Computed values

HSE06-D3//r2SCAN+rVV10 gives EtOH adsorbed on bare diamond(100), with symmetric dimers (2×1) (coverage 0.99 per nm², intact) (remark: the same calculation in r2SCAN+rVV10 missed its lab check; at best metastable, as a reacted form is lower in r2SCAN+rVV10) an adsorption energy, defined as E(adsorbate/surface) − E(surface) − E(free adsorbate) of -0.34 eV.

r2SCAN+rVV10 gives Ni_5 cluster on monolayer MoTe2 (lowest flat-lying form) (remark: an atom lies within the surface; the flat form isn't level) a minimum Ni–Ni distance within the cluster of 2.26 angstrom, a d_min(Mo_surf) of 2.32 angstrom, a sum of the Bader charges of the cluster atoms of -0.29 e, a net Hirshfeld spin moment of the cluster of 2.0 μ_B and an adhesion energy of the cluster to the support, without cluster relaxation energy (positive = attractive) of 7.33 eV.

HSE06 hybrid DFT gives Mg replacing Si adjacent to an interstitial Li atom in α-quartz SiO2 (P3_221, #154) (charge +1, spin 1, about C2 symmetry, nucleus: Si with 4 O at 1.60 to 1.64 Å, 3.3 Å from the atom with the most spin, mean of 2 alike) (remark: the ground state is unsure; the isotropic part lacks core polarization) a ²⁹Si A-tensor principal component of least magnitude of 0.08 MHz, a ²⁹Si hyperfine parameter A2 (principal values ordered by magnitude) of 0.83 MHz and a largest-magnitude principal value of the ²⁹Si hyperfine tensor of 0.90 MHz.

HSE06 on r2SCAN geometries gives an In atom (bonded to 6 O at 2.10 to 2.25 Å) in amorphous In-Ga-Zn oxide (In:Ga:Zn = 2:3:1) (defect-free, quenched sample 3) (remark: such values missed their lab check, which had only other elements; a learned potential made the glass) an indium-115 quadrupolar coupling C_Q of -149 MHz.

r2SCAN+rVV10 gives a shorted capacitor of polar (Pca21) ZrO2 (001) between Ru(0001) electrodes (8 cation planes thick, hcp Ru strained to fit the film, abrupt single-domain model, polarization counted from cubic fluorite, polarized from bottom to top, with one O moved from the film's outermost layer into the electrode at the top interface, one per 80 Å², neutral cell) (remark: not checked against measurements; the electrode is strained by up to 5.5%) a shortest vacancy–Zr distance after geometry optimization of 1.99 angstrom, a shortest vacancy–Ru distance after geometry optimization of 2.31 angstrom, a shortest vacancy–O distance after geometry optimization of 2.04 angstrom and a shortest O–Ru separation of the relocated O after relaxation of 1.90 angstrom.

r2SCAN meta-GGA predicts that an O atom (bonded to 1 In, 1 Ga and 2 Zn; 3.95 Å from the defect) at interstitial H (charge -1; as a hydroxyl; nearest metals Zn at 2.3 Å, Zn at 2.5 Å, Zn at 2.5 Å, Zn at 2.6 Å and Zn at 2.9 Å) in amorphous oxide with a metal composition of In:Ga:Zn = 1:1:4 (remark: such values missed their lab check; a learned potential made the glass; metals trap two of the electrons, and in HSE06 such forms are almost never as stable as charge +1; includes a lasting rearrangement of the glass) has an oxygen-17 quadrupolar coupling C_Q of 2.00 MHz and a η (EFG) of 0.81.

HSE06 hybrid DFT predicts that a regular Si-Si bond site in the near-interface region of SiO2 on (001)-oriented Si0.75Ge0.25 pseudomorphically strained to Si (1.5 Å into the Si0.75Ge0.25 from interface 1, total charge 0, reaction: Si-Si + HF → Si-F + H-Si) (remark: one path at one site in one model; not checked against measurements) has an energy change of the reaction (products minus reactants) of -1.64 eV.

ωB97M-V/SMD//B3LYP-D4 gives intermediate INT1 of aqueous-phase Si–N bond scission by H2PO4⁻ in the Si3N4 model cluster Si(NHSiH3)2(NH2)-NH2 (3 further explicit waters, etchant at 1 mol/L, associative path; at this point: adduct) a Wiberg bond order between the central Si and the leaving N of 0.74, an intrinsic atomic orbital partial charge on the central silicon atom of 1.71 e, a charge of the departing N atom in the intrinsic atomic orbital basis of -1.00 e and a Wiberg bond order (WBO) of the new silicon–oxygen bond of 0.50.